Task: estimate the PBEsol ΔSCF on r2SCAN+rVV10 geometries result for a surface Si atom (bonded to 4 O; 2.9 Å below the surface's top heavy atom; one of 4 alike) of α-cristobalite SiO2(101) slab with a surface F density of 4.9 atoms/nm² (remark: its lab check passed, but had no case like this).
Answer: Si 2p3/2 core-electron binding energy (CEBE) relative to vacuum after calibration to a single measured line 109.49 eV

Q: What does PBEsol ΔSCF on r2SCAN+rVV10 geometries give for a surface Si atom (bonded to 4 Si, and to Ti of the adsorbate; 1.6 Å below the adsorbate-free surface's top heavy atom) beside reacted TiI4 (split into I3Ti (on Si) and I (on Si)) on clean (100) surface of silicon with p(2×2) ordering of buckled dimers (areal coverage of 0.85 per square nanometer) (remark: its lab check passed, but had no case like this; other products may be lower)?
A: The Si 2p3/2 BE (vs. E_vac of the adsorbate-free surface, one-point calibration to experiment) is 104.32 eV and the Si 2p3/2 binding energy shift relative to the substrate peak is -0.02 eV.

Q: What does r2SCAN ΔSCF on r2SCAN+rVV10 geometries give for a surface Si atom (bonded to 3 Co and 2 Si, and to O of the adsorbate; level with the adsorbate-free surface's top heavy atom; one of 2 alike) beside intact adsorbed SO2 on CoSi2(111) (bare, Si-Co-Si termination) (areal coverage of 0.91 per square nanometer) (remark: its lab check passed, but had no case like this)?
A: The Si 2p3/2 binding energy (referenced to the Fermi level, calibrated to one measured line) is 99.73 eV, the Si 2p3/2 binding energy shift relative to the substrate peak is 0.34 eV, the Si 2p3/2 initial-state shift vs. the substrate line is 0.31 eV and the core-hole screening contribution to the Si 2p3/2 BE shift relative to the substrate signal is 0.03 eV.

Q: What does r2SCAN ΔSCF on r2SCAN+rVV10 geometries give for a surface Si atom (bonded to 4 Ni and Si, and to O of the adsorbate; 0.1 Å above the adsorbate-free surface's top heavy atom; one of 2 alike) beside reacted O2 (split into 2 × O (on Si)) on clean (010)-oriented NiSi surface (Pnma convention, b shorter than a and c) (areal coverage of 0.89 per square nanometer) (remark: its lab check passed, but had no case like this; the thin slab distorts; the surface is metastable, as it has a lower form; other products may be lower)?
A: The Si 2p3/2 binding energy (referenced to the Fermi level, calibrated to one measured line) is 99.84 eV, the Si 2p3/2 binding energy shift relative to the substrate peak is 0.27 eV, the Si 2p3/2 initial-state shift vs. the substrate line is 0.11 eV and the core-hole screening contribution to the Si 2p3/2 BE shift relative to the substrate signal is 0.16 eV.

Q: What does PBEsol ΔSCF on r2SCAN+rVV10 geometries give for a surface Si atom (bonded to 3 N, and to Cl of the adsorbate; 0.2 Å below the adsorbate-free surface's top heavy atom) beside the adsorbed product of the step HfCl3* → HfCl2* + Cl* (earlier: HfCl4 dissociates at its bond to Cl) on bare β-Si3N4(0001) (coverage 0.67 per nm²) (remark: its lab check passed, but had no case like this; the surface is metastable, as it has a lower form; the product may have lower forms)?
A: The Si 2p3/2 BE (vs. E_vac of the adsorbate-free surface, one-point calibration to experiment) is 106.19 eV and the Si 2p3/2 binding energy shift relative to the substrate peak is -0.54 eV.